Computed values

With HSE06 hybrid DFT, we obtain for a thin film exposing the (101) face of Sr-Ag-In compound Sr2Ag2In (about 9 Å thick (on the ordered crystal's own axes), with Na for the outermost Sr) a calculated band gap of 0.00 eV. With HISS, we obtain for the (11-20) surface of Ni2In3 [P-3m1] (6.5 Å film) a calculated band gap of 0.00 eV. With HISS+SOC, we obtain for SrMg2O3 (strontium magnesium oxide) [#71] a calculated band gap of 5.97 eV. With r2SCAN+rVV10, we obtain for nickel metavanadate (010) [#38] (10.7 Å film) a calculated band gap of 1.16 eV. Calculations on the (001) surface of Ca5Pd2 [C2/c] (11.3 Å film) with HSE06 hybrid DFT yield a calculated band gap of 0.00 eV. With DFT (PBEsol), we obtain for a (100) film of Mn2AlSi (about 8 Å thick (on the ordered crystal's own axes)) a calculated band gap of 0.00 eV. With HSE06 hybrid DFT, we obtain for a thin film exposing the (100) face of SrPd2Si2 (strontium palladium silicide) (about 8 Å thick, with Cu for the outermost Pd) a calculated band gap of 0.00 eV. Calculations on a (100) film of Y3Sc7 (about 8 Å thick ({110} on the underlying cubic axes)) with DFT (PBEsol) yield a calculated band gap of 0.00 eV. Calculations on L12 TaIr3 (311) [#221] (7.0 Å film) with r2SCAN+SOC yield a calculated band gap of 0.00 eV. Calculations on ordered BiSbS0.5Te2.5 [#10] with DFT-LDA (remark: doubtful: the gap is so narrow that the bands may be crossed or inverted) yield a calculated band gap of 0.11 eV. With DFT-LDA, we obtain for the (001) face of V-Mo compound VMo4 [#12] (8.0 Å film) a calculated band gap of 0.00 eV. With HSE06 hybrid DFT, we obtain for the (11-20) surface of ZrNb3Al2C2 [P3m1] (4.7 Å film) a calculated band gap of 0.00 eV. Calculations on the (010) face of Fr2Na3I5 (francium sodium iodide) [#12] (9.9 Å film) with HSE03 yield a calculated band gap of 3.66 eV. With HSE06 hybrid DFT, we obtain for ordered Mg2Si0.25Sn0.75 (111) [#221] (11.5 Å film) a calculated band gap of 0.64 eV. Calculations on the Rh-Au-Zn compound Rh2Au3Zn4 [#164] with vdW-DF3-opt1 yield a calculated band gap of 0.00 eV. With HSE06 hybrid DFT, we obtain for BaPt2GeBi (100) [#11] (9.5 Å film) a calculated band gap of 0.00 eV.